[r2SCAN+rVV10] free-standing (101) slab of tetragonal (P42/nmc) HfO₂ with 5 cation layers, indexed on a 3.6 × 3.6 × 5.2 Å cell, with 3 NH3 taken up on each face per 45 Å² cell (remark: not checked against measurements; the bare film is only metastable; it may have no barrier to the lower form; only metastable): ΔE per adsorbed NH₃ with respect to the clean film (negative when adsorption is favored) = -1.106 eV